DFT results

wurtzite AlN (space group P63mc), Si on Al's site next to Zr on Al's site, charge +1, spin 1/2, about C1 symmetry, nucleus: Al with 4 N at 1.86 to 1.95 Å, 3.27 Å from the atom with the most spin
functional: HSE06
remark: the isotropic part lacks core polarization
a_iso(²⁷Al): 12.8 MHz
²⁷Al anisotropic hyperfine constant b (A∥ = a + 2b): 1.41 MHz

rutile titanium dioxide, Va_Ti center, overall spin moment 1 μB when the defect charge is -3, 0 μB when it is -4
functional: HISS
remark: one charge is never the lowest (negative U); depends on the cell's size; from an extrapolated curve; such values missed their lab check
reorganisation energy λ for q = -3, starting at the q = -4 equilibrium geometry: 1.69 eV
Huang-Rhys parameter for charge state -3, from the relaxed geometry of charge state -4: 40

Ta(110) (clean surface), ordered monolayer of the carboxylic acid C5H10O2 (R-COOH → RCOO* + ½ H2, R = butyl)
functional: optB88-vdW on rev-vdW-DF2 geometries
remark: not checked against measurements; a small difference, which magnifies errors; at one density or more, a carboxylate has bent over, and binds through its carbon too
reaction energy per additional molecule as coverage goes from 3.72 to 4.35 nm⁻² (negative if favourable): -2.8 eV
reaction energy per additional molecule as coverage goes from 4.35 to 5.21 nm⁻² (negative if favourable): -3.0 eV

interstitial C at the Σ5 (310)[001] symmetric tilt grain boundary in fcc Cu, C at one atom per 0.20 nm² of GB, loading along the GB normal at 0 K, no Poisson relaxation, 40-site bicrystal cell, narrowest dimension 3.6 Å, GB separation 12 Å, strain from clean bicrystal length L_0, σ > 0 in tension
functional: PBEsol
remark: not fully relaxed
tensile stress at 17.25% strain: 12.0 GPa

NbAl3 (space group I4/mmm), Mn on Nb's site, rich limits set by the pure elements or spontaneous vacancies, ignoring other compounds
functional: PBEsol on r²SCAN geometries
remark: not checked against measurements
Mn impurity formation energy in the Nb-rich limit, referenced to bulk Mn: 1.30 eV
Mn impurity formation energy in the Al-rich limit, referenced to bulk Mn: -0.39 eV

amorphous In-Ga-O with In:Ga = 3:1, hydroxyl's H at interstitial H (charge +1)
functional: HSE06 on r²SCAN geometries
remark: such values missed their lab check, which had only other elements; a learned potential made the glass; some sites aren't minima in HSE06; some sites include a lasting rearrangement of the glass
unsigned quadrupolar coupling C_Q of the ²H nucleus, average of the 3 sites where its oxygen atom has bonds to 1 In and 1 Ga: 0.260 MHz

P on Si's site with added H near the interface of SiO2 on the polar faces of 4H-SiC, 3.2 Å into the 4H-SiC from interface 1, the Si face, (0001), of 4H-SiC against SiO2
functional: HISS
remark: one site in one model; shallow levels aren't counted; the passivant doesn't stay bonded at the defect
favored charge state with the Fermi energy at the 4H-SiC VBM: 2 e
thermodynamically stable charge state with the Fermi level at the 4H-SiC CBM: 0.00 e

3-atom Pd nucleus on a Pt(111) substrate, most stable configuration found, no reaction with the surface
functional: PBEsol
remark: the same calculation in r2SCAN+rVV10 missed its lab check
energy gain per atom on clustering of isolated adatoms (positive if clustering is favorable): 0.20 eV
E_detach (one atom to an isolated adatom): 0.41 eV
energy per atom relative to the bulk metal: 0.58 eV
per-atom atomization energy of the supported cluster, to free atoms and the bare surface: 3.87 eV

SiF2 adsorbed on Si-terminated ZrSi2(021) (axes c < a < b)
functional: RPBE//rev-vdW-DF2
remark: the same calculation in rev-vdW-DF2 missed its lab check
chemisorption or physisorption energy (negative if bound): -1.71 eV
formation energy referenced to gas-phase HF, SiH4 and H2: -2.60 eV

alpha-Ga2O3 (space group R-3c), Sr on Ga's site
functional: HSE06
distance between Sr and its nearest neighbor O in the +3 charge state: 2.27 Å
displacement of Sr from the lattice site in charge state +3: 0.68 Å
distance between Sr and its nearest neighbor O in the +1 charge state: 2.24 Å
displacement of Sr from the lattice site in charge state +1: 0.55 Å
distance between Sr and its nearest neighbor O in the -1 charge state: 2.20 Å
displacement of Sr from the lattice site in charge state -1: 0.40 Å

cubic diamond (carbon), Bi_C-Va_C complex, lowest-energy structure on the migration pathway
functional: HSE06
remark: depends on the cell's size; the same calculation in r2SCAN missed its lab check
relaxation volume at charge -1, Fermi level at the top of the valence band: 13.7 Å³
ΔV_rel (q = -1, E_F = E_C): 12.8 Å³

zircon-type ZrSiO4, Hf_i center, lowest-energy structure on the migration pathway
functional: HSE06
remark: not checked against measurements
relaxation volume at charge +4, Fermi level at the top of the valence band: 18.6 Å³
ΔV_rel (q = +4, E_F = E_C): 36.3 Å³

Si-Si scission by F⁻(aq) (Si model cluster: SiH(SiH3)2-SiH3), with 6 extra water molecules treated explicitly, 1 mol L⁻¹ etchant, direct pathway involving no adduct
functional: ωB97M-V/C-PCM//B3LYP-D4
remark: this method missed its lab check; no saddle was found, so a constrained structure stands in for it
G_rel of the first TS (Si-F forming, Si-Si breaking) at 25 °C, referenced to the free reactants: 112.4 kJ mol⁻¹

Mg and W co-doped wurtzite AlN (12.5% and 4.17% of cation sites, respectively), fully relaxed, one Al40Mg6W2N48 SQS, uniform switching through the layered hexagonal (P6_3/mmc) structure
functional: LDA
remark: not checked against measurements
ferroelectric switching barrier: 105.7 meV per formula unit
energy of the switched state referenced to the as-built state, dopants staying on the same sites: 3.3 meV per formula unit
P_sp (half the switching charge along c): 126.7 μC/cm²

HZO (HfZrO4) (space group Pc, No. 7), La_Zr-W_Hf complex, polar orthorhombic phase, Hf and Zr in alternate (001) planes, charge 0, spin 1/2, about C1 symmetry, nucleus: Zr with 7 O at 2.03 to 2.26 Å, 3.48 Å from the atom with the most spin
functional: PBEsol on HSE06 geometries
remark: hardly checked against measurements for such a metal; the isotropic part is numerically unsure by about 3 MHz; the isotropic part lacks core polarization
isotropic hyperfine parameter a for zirconium-91: -10.8 MHz

amorphous indium gallium zinc oxide with an atomic ratio of In:Ga:Zn = 1:4:1, In atom (bonded to 6 O at 2.12 to 2.27 Å), quenched, defect-free, sample ID 7
functional: r²SCAN with semicore states
remark: such values missed their lab check, which had only other elements; a learned potential made the glass
indium-115 quadrupolar coupling C_Q: 125 MHz

a free-standing (101) film of 12 cation layers cut from polar orthorhombic (Pca21) ZrO2, polar axis c, 1×2 cell, with 1 × (O²⁻ added on the positive face and O²⁻ taken off on the negative face) per 74 Å² cell
functional: r²SCAN on r²SCAN+rVV10 geometries
remark: not checked against measurements; rough, as the bare film leaves this phase
per-pair energy of adding charges to the surfaces of the bare film (negative means energetically favourable): 0.388 eV

Rh(111) + 4.0 Cl/nm² (adsorbed on the bare surface), reaction Cl(g) → Cl(surface), lateral cell area of 0.75 nm²
functional: r²SCAN+rVV10
remark: this method missed its lab check; r2SCAN+rVV10's magnetism here may be an artefact
mean reaction energy between zero coverage and this coverage: -3.75 eV

free-standing (111) slab of cubic (Fm-3m) HfO2 with 5 cation layers, with 1 adsorbed HF per face in a 44 Å² surface unit cell
functional: LDA on r²SCAN+rVV10 geometries
remark: not checked against measurements; the film left that phase as it relaxed, and what it became depends on the search; the bare film was held to its symmetry
integral adsorption energy per HF, starting from the uncovered film (negative for exothermic uptake): -2.729 eV

vanadium interstitial in amorphous Hf41Si11N48, geometry-optimized from the largest cavities, site average
functional: PBEsol on r²SCAN geometries
remark: the same calculation in r2SCAN missed its lab check; a learned potential made the glass; single hops understate the barrier to diffusion
minimum single-hop barrier: 1.23 eV
dissolution energy at the saddle point of the lowest-barrier hop, relative to bulk V: 1.60 eV

TaN (space group P-62m), B migration by the interstitial mechanism, at rest B takes a site of N and pushes that atom out, in the fastest direction, along [001]
functional: r²SCAN + harmonic transition-state theory
remark: not checked against measurements; one saddle of the network is mostly a move of host atoms, with an assumed prefactor; most of the impurity would be trapped at vacancies, so a measured diffusivity would be lower
log10 of the diffusion coefficient in m²/s at 100 °C: -49.6
log10 of the diffusion coefficient in m²/s at 400 °C: -30.3
log10 of the diffusion coefficient in m²/s at 800 °C: -21.3
diffusion E_a (local Arrhenius slope, 400 °C): 3.21 eV
base-10 logarithm of the Arrhenius prefactor for diffusion in m²/s at 400 °C: -6.2

previously adsorbate-free (110) face of rutile-structure SnO2 in which 2 bromine atoms take the place of each of 1.6 oxygen atoms per nm², lateral cell area of 1.29 nm²
functional: r²SCAN+rVV10
remark: sensitive to the slab's thickness
mean Bader charge before modification of surface Sn bonded to 1 Br of the added atoms: 2.55 e
final-state mean Bader charge of surface tin bonded to 1 added Br: 2.47 e
⟨d(Sn–O)⟩ of the intact back bonds before modification for surface Sn bonded to 1 of the added Br atoms: 2.081 Å
d_bb(Sn–O), mean over intact back bonds, after modification, surface Sn bonded to 1 added Br: 2.074 Å

V_O + H near the interface of a-Hf0.5Zr0.5O2 on a-SiO2, 0.3 Å into the a-Hf0.5Zr0.5O2 from interface 1
functional: HISS
remark: one site in one model; includes a wider rearrangement of the stack; its depth differs with its charge; the same calculation in HSE06 missed its lab check
thermodynamic transition level ε(+1/-1) relative to the valence band maximum of amorphous Hf0.5Zr0.5O2: 4.59 eV

amorphous indium gallium zinc oxide with an atomic ratio of In:Ga:Zn = 1:1:2, 12 O atoms (those within 4 Å of the defect) at an O vacancy holding one H (charge -1; as H on metal; the missing O was bonded to 2 In and 2 Zn; nearest metals Zn at 1.7 Å, Zn at 2.0 Å, In at 2.1 Å, In at 2.1 Å and In at 3.1 Å)
functional: r2SCAN
remark: not checked against measurements; a learned potential made the glass; it may ionize in a larger cell; metals trap two of the electrons, and in HSE06 such forms are almost never as stable as charge +1; without the cell's charged background, about 0.2 eV higher per unit of positive charge
site-averaged initial-state O 1s CLBE shift relative to the same sites without the defect: -0.22 eV